We ran GAM on Ni$_{6}$CoFe (Fm$\bar{3}$m, no. 225) and found that its computed band gap is 0.00 eV. We ran DFT-r2SCAN on chromium incorporated on the silicon sublattice (CrSi) in In$_{2}$Si$_{2}$O$_{7}$ (Fd$\bar{3}$m, no. 227) (1 out of 8) and found that its total magnetic moment per cell is 2 μB and its largest single-site spin moment (m$_{max}$) is 1.796 μB. When Na substituting for Li in LiMnO4 (Cmcm) (1 in 8) is calculated with r2SCAN+rVV10, the substitution energy is 0.34 eV. We ran DFT-HSE06 on a (311) slab of L12 CuPd$_{3}$ (d$_{slab}$ = 11.5 Å) and found that its work function is 4.91 eV. We ran DFT-HSE06 on GaKSe$_{2}$ (C2/c, no. 15) and found that its E$_{f}$ is -1.07 eV per atom. We ran r2SCAN+SOC on Cu$_{3}$PtLa$_{2}$ (Fmmm, no. 69) and found that its electronic DOS in a window of about ±0.4 eV centered on the Fermi energy is 0.597 states/eV per atom. We ran DFT-r2SCAN on VMnRbCl$_{6}$ (P312, no. 149) and found that its net magnetization is 0.78 μB per atom. When a (110) slab of TiHfGe$_{4}$ (C2/m, no. 12) (d$_{slab}$ = 8.9 Å) is calculated with DFT-PBEsol, the average nearest-neighbour interatomic distance is 2.683 Å, the slab thickness d between the centres of the outermost atoms is 7.478 Å and the shortest interatomic distance is 2.569 Å. We ran SG4 on a neutral Ag vacancy (site 4 of 5) in Ag12CuIn3 (P4/mmm) (32-atom cell) and found that its electronic DOS in a window of about ±0.4 eV centered on the Fermi energy is 0.315 states/eV per atom. We ran DFT-PBEsol on indium incorporated on the tin sublattice (InSn) in SnSi$_{2}$As$_{4}$ (P$\bar{4}$2m, no. 111) (1 out of 4) and found that its substitution energy is 0.16 eV. We ran PET-OMat-S (machine-learned potential) on MgCaSi$_{2}$P$_{4}$ (I$\bar{4}$, no. 82) and found that its E$_{f}$ is -0.51 eV per atom. When the (11-20) surface of RbLaSe2 (R-3m) (17.6 Å film) is calculated with N12, the conduction band minimum below the vacuum level is 2.01 eV. When a neutral nitrogen vacancy (VN) (site 2 of 4) in Mo$_{5}$W$_{3}$N$_{4}$ (Pmm2, no. 25) (24-atom host supercell) is calculated with r2SCAN-L, the electronic DOS in a window of about ±0.4 eV centered on the Fermi energy is 0.580 states/eV per atom. We ran r2SCAN+rVV10 on a freestanding sheet of W$_{2}$SeTe$_{3}$ (Pmc2$_{1}$, no. 26) (3 monolayers) and found that its computed minimum direct band gap is 0.756 eV. We ran DFT-HSE06 on the (10-10) surface of Ti3AgTe6 (R-3) (7.6 Å film) and found that its work function is 4.75 eV. We ran DFT-r2SCAN on a (10$\bar{1}$0) slab of Ni$_{3}$Pd$_{3}$Ge$_{2}$Si (P$\bar{6}$2m, no. 189) (d$_{slab}$ = 21.5 Å) and found that its average nearest-neighbour interatomic distance is 2.369 Å, its slab thickness d between the centres of the outermost atoms is 19.97 Å and its shortest interatomic distance is 2.284 Å. When a neutral oxygen vacancy (VO) (4-fold site) in CdSr$_{2}$TeO$_{6}$ (C2/m, no. 12) (30 atoms per supercell, pure elements as reference) is calculated with DFT-PBEsol, the defect formation enthalpy ΔH$_{f}$ is 2.82 eV. When the (100) surface of Ag2HgSI2 (Cmc21) (13.6 Å film) is calculated with r2SCAN+rVV10, the ionization potential (IP) is 6.16 eV. We ran HISS on a (010) slab of Pb$_{6}$Se$_{5}$Te (C2/m, no. 12) (d$_{slab}$ = 13.1 Å) and found that its computed band gap is 1.63 eV. We ran HSEsol on a freestanding sheet of VHfS$_{2}$Se$_{2}$ (Cm, no. 8) (thickness 1 layer) and found that its computed band gap is 0.00 eV. We ran DFT-HSE06 on SnNiPtSc (F$\bar{4}$3m, no. 216) (remark: doubtful: it includes the strain energy of another functional's geometry) and found that its E$_{f}$ is -0.87 eV per atom. We ran DFT-r2SCAN on a (100) slab of CoLaAs$_{2}$ (P4/nmm, no. 129) (d$_{slab}$ = 11.7 Å) (remark: doubtful: the cells may be in different spin or electronic states, so their differences needn't come from the stated change) and found that its net magnetization is 0.20 μB per atom. We ran vdW-DF2 on HfVSn2O8 (Immm) and found that its cell volume per atom is 12.6 Å^3/atom. We ran DFT-r2SCAN on a (11$\bar{2}$0) slab of Ni$_{3}$Pt$_{2}$Co$_{2}$ (R$\bar{3}$m, no. 166) (d$_{slab}$ = 6.5 Å) and found that its net magnetization is 1.05 μB per atom. We ran DFT-PBEsol on silver incorporated on the rhodium sublattice (AgRh) (site 1 of 5) in Rh$_{12}$Ir$_{3}$Fe (P4/mmm, no. 123) (4.17% Ag-doped) and found that its electronic DOS in a window of about ±0.4 eV centered on the Fermi energy is 1.227 states/eV per atom, its spin polarisation in the vicinity of the Fermi level is 1.22 %, its total magnetic moment per cell is 6.984 μB and its largest single-site spin moment (m$_{max}$) is 2.994 μB. When manganese incorporated on the iridium sublattice (MnIr) (site 1 of 3) in Ir$_{4}$TiLa$_{2}$Ge$_{3}$ (C222, no. 21) (1 out of 12) is calculated with DFT-r2SCAN, the substitution energy is 0.93 eV. When Mg$_{6}$SSe$_{5}$ (P31m, no. 157) is calculated with DFT-HSE06, the computed band gap is 3.78 eV. In the lab, Si0.5Ge0.5 (alloy, amorphous) shows an optical gap of 1.43 eV (film, hydrogenated a-Si,Ge:H, about 50 at.% Ge, magnetron sputtered, Tauc plot). When SiGe (Amm2, no. 38) ((10$\bar{1}$0) biaxial strain, ε$_{∥}$ = +1.5%) is calculated with GW (G0W0 from PBEsol), the computed widest gap in the density of states around E$_{F}$ is 0.634 eV and the computed E$_{LUMO}$ − E$_{HOMO}$ is 0.634 eV. When a neutral sulfur vacancy (VS) (site 4 of 4) in CaB$_{2}$S$_{4}$ (Cc, no. 9) (42-atom host supercell) is calculated with DFT-HSE06, the computed widest gap in the density of states around E$_{F}$ is 3.137 eV and the computed E$_{LUMO}$ − E$_{HOMO}$ is 3.137 eV. We ran PET-OMat-S (machine-learned potential) on a (101) slab of Mo$_{4}$WSi$_{3}$ (I4/mcm, no. 140) (d$_{slab}$ = 6.6 Å) and found that its surface energy γ is 2.30 J/m2. When the (101) surface of SrRhGa (P4/nmm) (3.7 Å film) is calculated with r2SCAN+SOC (remark: doubtful: it includes the strain energy of another functional's geometry), the surface energy γ is 0.96 J/m2. We ran HSE12 on a (110) slab of MoNb$_{4}$ (I4/m, no. 87) (d$_{slab}$ = 20.6 Å) (remark: doubtful: it includes the strain energy of another functional's geometry) and found that its surface energy γ is 2.55 J/m2.